| Formula | Symmetry | Functional | Highest polar longitudinal frequency [cm-1] |
|---|---|---|---|
| La2O2Te | I4/mmm, no. 139 | DFT (r2SCAN) | 522 |
| AlInMgTe4 | I-4, no. 82 | r2SCAN and r2SCAN+rVV10 | 341 |
| Cu2NiO4 | C2/c | r2SCAN+U and HSE06 | 711 |
| SrSe2F10 | C2/c, no. 15 | r2SCAN and r2SCAN+rVV10 | 670 |
| GaInCa2O5 | Cmc21, no. 36 | DFT (r2SCAN) | 733 |
| Ag2BaO4 | I41/a, no. 88 | DFT (r2SCAN) | 636 |
| V2Si2O7 | P-1, no. 2 | r2SCAN+U and HSE06 | 1289 |
| Ti2Zn2CaO7 | Imm2, no. 44 | DFT (r2SCAN) | 833 |
| Fe2CsSe3 | Cmcm, no. 63 | r2SCAN+rVV10 and HSE06 | 313 |
| Bi3SbSe6 | P21/m, no. 11 | r2SCAN and r2SCAN+rVV10 | 209 |
| Li2Cu2TeO6 | C2/m | r2SCAN and HSE06 | 731 |
| half-Heusler IrTiAs | F-43m, no. 216 | DFT (r2SCAN) | 290 |
| CaAg2ZnF8 | P-1 | r2SCAN and HSE06 | 553 |
| Na2UF6 | P-3 | r2SCAN+U and HSE06 | 513 |
| CaCuSe2O6 | C2/c, no. 15 | r2SCAN and HSE06 | 877 |
| HfY2O5 | C2/c, no. 15 | DFT (r2SCAN) | 708 |
| InSbSe | Pm | r2SCAN and r2SCAN+rVV10 | 221 |
| CaC2O2N2 | R3c | DFT (r2SCAN) | 1613 |
| UBaO4 | Pbcm, no. 57 | DFT (r2SCAN) | 812 |
| FeCaBaN2 | C2/m, no. 12 | r2SCAN and HSE06 | 683 |
| Nb2Ni3S8 | Pbam | DFT (r2SCAN) | 425 |
| RbP4N7 | Pnma, no. 62 | DFT (r2SCAN) | 1366 |
| GaInZn2O5 | P63/mmc, no. 194 | DFT (r2SCAN) | 636 |
| beta-Na3PS4 | - | DFT (r2SCAN) | 557 |
| CoBa2F6 | I4/mmm, no. 139 | r2SCAN+U and HSE06 | 513 |
| ScF3 | P6/mmm, no. 191 | DFT (r2SCAN) | 664 |
| hexagonal chlorapatite Ca5P3O12Cl | - | DFT (r2SCAN) | 1129 |
| VCl3 | P-1 | r2SCAN+U+rVV10 and HSE06 | 403 |
| AuPS4 | P-1, no. 2 | r2SCAN and r2SCAN+rVV10 | 619 |
| InGeTe3 | P-31m, no. 162 | r2SCAN and r2SCAN+rVV10 | 241 |
| FeCH3PO3·H2O | P21, no. 4 | r2SCAN+rVV10 and HSE06 | 3665 |
| AgKO | I4/mmm, no. 139 | DFT (r2SCAN) | 547 |